| compound | space group | theory | result |
|---|---|---|---|
| Ca2GaVO6 | P21/c | r2SCAN shifted to the HSE06 gap | static refractive index n(0) 2.33; high-frequency dielectric constant 5.45; index of refraction at 589 nm 2.49; birefringence in the long-wavelength limit 0.014; Δn at 589 nm 0.021; Abbe value 9.9 |
| CsPuO<sub>2</sub>(CO<sub>3</sub>) | P6<sub>3</sub>/mmc | r2SCAN shifted to the HSE06 gap | static refractive index n(0) 1.68; high-frequency dielectric constant 2.82; index of refraction at 589 nm 1.70; birefringence in the long-wavelength limit 0.149; Δn at 589 nm 0.155; Abbe value 65 |
| KLaPuCl<sub>6</sub> | P-31c | r2SCAN+rVV10 shifted to the HSE06 gap | static refractive index n(0) 1.89; high-frequency dielectric constant 3.58; index of refraction at 589 nm 2.21; birefringence in the long-wavelength limit 0.257; Δn at 589 nm 0.727; E<sub>onset</sub> (direct absorption, α = 1/μm) 1.61 eV |
| GdTmCl<sub>6</sub> | C2 | r2SCAN+rVV10 shifted to the HSE06 gap | static refractive index n(0) 1.70; high-frequency dielectric constant 2.89; index of refraction at 589 nm 1.72; birefringence in the long-wavelength limit 0.030; Δn at 589 nm 0.032; Abbe value 47 |
| SrMgAsH | P4/nmm | r2SCAN shifted to the HSE06 gap | static refractive index n(0) 2.60; high-frequency dielectric constant 6.76; index of refraction at 589 nm 2.89; birefringence in the long-wavelength limit 0.042; Δn at 589 nm 0.127; E<sub>onset</sub> (direct absorption, α = 1/μm) 2.39 eV |
| KCaUBr<sub>6</sub> | P-31c | r2SCAN+U shifted to the HSE06 gap | static refractive index n(0) 1.73; high-frequency dielectric constant 2.99; index of refraction at 589 nm 1.77; birefringence in the long-wavelength limit 0.022; Δn at 589 nm 0.026; Abbe value 21 |
| RbCaMnBr<sub>5</sub> | C2/c | r2SCAN+U+rVV10 shifted to the HSE06 gap | static refractive index n(0) 1.72; high-frequency dielectric constant 2.96; index of refraction at 589 nm 1.75; birefringence in the long-wavelength limit 0.025; Δn at 589 nm 0.028; Abbe value 33 |
| HfNAt | Pmmn | r2SCAN shifted to the HSE06 gap with spin–orbit coupling | static refractive index n(0) 2.55; high-frequency dielectric constant 6.52; index of refraction at 589 nm 2.75; birefringence in the long-wavelength limit 0.387; Δn at 589 nm 0.569; E<sub>onset</sub> (direct absorption, α = 1/μm) 2.70 eV |
| TlUO3F | P21/m | r2SCAN shifted to the HSE06 gap | static refractive index n(0) 2.07; high-frequency dielectric constant 4.29; index of refraction at 589 nm 2.14; birefringence in the long-wavelength limit 0.152; Δn at 589 nm 0.136; Abbe value 20 |
| AlPaGeO6 | P-31c | r2SCAN shifted to the HSE06 gap | static refractive index n(0) 1.98; high-frequency dielectric constant 3.91; index of refraction at 589 nm 2.01; birefringence in the long-wavelength limit 0.022; Δn at 589 nm 0.024; Abbe value 39 |
| RbCaCuCl<sub>4</sub> | P2<sub>1</sub>/m | r2SCAN+rVV10 shifted to the HSE06 gap | static refractive index n(0) 1.72; high-frequency dielectric constant 2.97; index of refraction at 589 nm 1.75; birefringence in the long-wavelength limit 0.043; Δn at 589 nm 0.047; Abbe value 42 |
| ZnSnSbAs | R3m | r2SCAN+rVV10 shifted to the HSE06 gap | static refractive index n(0) 3.77; high-frequency dielectric constant 14.2; index of refraction at 589 nm 4.14; birefringence in the long-wavelength limit 0.115; Δn at 589 nm 1.036; E<sub>onset</sub> (direct absorption, α = 1/μm) 0.74 eV |